formula  space group  observed  theory  remark  result
monoclinic KLiYCl<sub>5</sub>  C2/c, No. 15  -  HSE  -  calculated band gap 6.27 eV
AuZnIn  F-43m  -  r²SCAN  -  absorption of a small sphere in water (400 to 700 nm) 16 μm²/μm³; absorption of a small sphere in water (700 to 1350 nm) 1.9 μm²/μm³
cubic Cu<sub>6</sub>ScO<sub>8</sub>Cl  Fm-3m, No. 225  -  r²SCAN  -  interband ε2 (3 eV) 5.1; interband ε2 (5 eV) 1.4
monoclinic La<sub>3</sub>Sc<sub>7</sub>Ir<sub>4</sub>  C2/m, No. 12  -  r²SCAN  -  volume 23.2 Å³/atom
orthorhombic Ba<sub>2</sub>ZrH<sub>8</sub>  Pnma, No. 62  -  r²SCAN + SOC  -  valence spin splitting 0.00 meV; valence spin splitting coefficient α 0.00 eV Å; conduction spin splitting 0.00 meV; conduction spin splitting coefficient α 0.00 eV Å
monoclinic ScHfTa<sub>2</sub>C<sub>4</sub>  P2/m, No. 10  -  r²SCAN  -  states at the Fermi level 0.19 per eV per atom
Y2MgPd5Zn2  P4/mbm  -  r²SCAN  -  mean Bader charge (Y) 1.75 e; mean Bader charge (Mg) 1.56 e; mean Bader charge (Pd) -1.03 e; mean Bader charge (Zn) 0.05 e
tetragonal V<sub>4</sub>GaSn  P4/mmm, No. 123  -  r²SCAN  -  net moment 0.00 μB/atom
monoclinic Na<sub>3</sub>NpS<sub>4</sub>  P2/c, No. 13  -  r²SCAN  -  energy above hull 34 meV/atom; cohesive energy 3.95 eV/atom; density 3.98 g/cm³; formation energy with spin-orbit coupling -1.537 eV/atom
monoclinic Mg<sub>5</sub>Bi<sub>2</sub>  C2/c, No. 15  -  HSE  -  calculated band gap with spin-orbit coupling 0.00 eV
trigonal MnS<sub>2</sub>O<sub>6</sub>F<sub>2</sub>  P-3, No. 147  -  r²SCAN+U+rVV10  -  mean Bader charge (Mn) 1.67 e; mean Bader charge (S) 4.11 e; mean Bader charge (O) -1.41 e; mean Bader charge (F) -0.72 e
monoclinic Cs<sub>3</sub>LaY<sub>2</sub>S<sub>6</sub>  C2/m, No. 12  -  r²SCAN+rVV10  -  calculated band gap 2.57 eV
tetragonal MgHg<sub>3</sub>Se<sub>4</sub>  I-42m, No. 121  -  r²SCAN+rVV10  -  bulk modulus 52 GPa
NaMgNiAtO6  P312  -  r²SCAN+U  -  energy above hull 108 meV/atom; density 4.87 g/cm³; formation energy with spin-orbit coupling -1.194 eV/atom
BaFe2As2  I4/mmm  ordered moment 0.87 μB (for Fe)  r²SCAN  -  largest spin moment within a sphere 2.91 μB
Mg3In4Sn  C2/m  -  r²SCAN  -  field gradient Vzz (Sn) -9.23 ×10²¹ V/m²; field gradient's asymmetry (Sn) 0.07
ZnSc6Se5  C2/m  -  r²SCAN  -  interband ε2 (0.5 eV) 21; interband ε2 (0.75 eV) 15; interband ε2 (1 eV) 20; interband ε2 (1.25 eV) 17; interband ε2 (1.5 eV) 14; interband ε2 (2 eV) 9.1
hexagonal Zr<sub>2</sub>Fe<sub>3</sub>Si  P6<sub>3</sub>/mmc, No. 194  -  r²SCAN  -  site moments (Zr) -0.59 μB; site moments (Fe) 2.23 μB
Rh2Sn  Pnma  -  r²SCAN  -  reflectance (450 nm) 51 %; reflectance (550 nm) 56 %; reflectance (633 nm) 62 %; reflectance (650 nm) 63 %
orthorhombic La<sub>5</sub>Sb<sub>2</sub>As<sub>2</sub>  Cmce, No. 64  -  r²SCAN+rVV10  -  states at the Fermi level 0.89 per eV per atom
hexagonal Zr<sub>4</sub>NiC<sub>3</sub>  P6<sub>3</sub>/mmc, No. 194  -  r²SCAN  -  colour CIELAB (L*) 78; colour CIELAB (a*) 2; colour CIELAB (b*) 8; colour CIELAB (C*) 8
rhombohedral Ca<sub>2</sub>Ni<sub>7</sub>  R-3m, No. 166  -  r²SCAN  metallic, and in good metals electrons carry most of the heat  bulk over shear modulus 2.08; longitudinal sound speed 5.56 km/s; transverse sound speed 3.01 km/s; mean sound speed 3.36 km/s; Debye temperature 415 K; minimum lattice thermal conductivity 1.1 W/(m K)
monoclinic Fe<sub>4</sub>GeO<sub>8</sub>  C2/m, No. 12  -  r²SCAN+U  -  mean electron mass 14.00 m_e
orthorhombic Cu<sub>2</sub>MnGeSe<sub>4</sub>  Pmn2<sub>1</sub>, No. 31  -  r²SCAN  -  mean Bader charge (Cu) 0.43 e; mean Bader charge (Mn) 1.12 e; mean Bader charge (Ge) 0.98 e; mean Bader charge (Se) -0.74 e
La3PdO6  R-3  -  r²SCAN shifted to the HSE06 gap  -  refractive index at long wavelengths 2.22; electronic permittivity 4.95; refractive index at 589 nm 2.33; birefringence at long wavelengths 0.145; birefringence at 589 nm 0.184; onset of direct absorption at 1 per μm 2.72 eV
tetragonal Pd<sub>6</sub>AuGe  P4/mmm, No. 123  -  r²SCAN  -  volume 15.2 Å³/atom
hexagonal PtIn  P6<sub>3</sub>/mmc, No. 194  -  r²SCAN  -  field gradient Vzz (In) 8.43 ×10²¹ V/m²; field gradient's asymmetry (In) 0.00; quadrupole coupling size (In) 157 MHz; highest NQR line (In) 26.2 MHz
Mg2CuAu5  Pbam  -  r²SCAN  -  states at Fermi level with spin-orbit coupling 0.30 per eV per atom
ZnGa5Al4  I4  -  r²SCAN  -  mean Bader basin volume (Zn) 17.2 Å³; mean Bader basin volume (Ga) 21.4 Å³; mean Bader basin volume (Al) 13.8 Å³
monoclinic CsRb<sub>3</sub>In<sub>2</sub>Br<sub>6</sub>  C2/m, No. 12  -  r²SCAN+rVV10  -  mean Bader basin volume (Cs) 38.9 Å³; mean Bader basin volume (Rb) 29.6 Å³; mean Bader basin volume (In) 34.1 Å³; mean Bader basin volume (Br) 45.8 Å³
K3ZrSe3  C2/m  -  r²SCAN+rVV10  -  energy above hull 48 meV/atom; cohesive energy 3.83 eV/atom; density 3.15 g/cm³
cubic Ba<sub>4</sub>MnTa<sub>3</sub>O<sub>12</sub>  Im-3m, No. 229  -  HSE  -  calculated gap of one spin 2.62 eV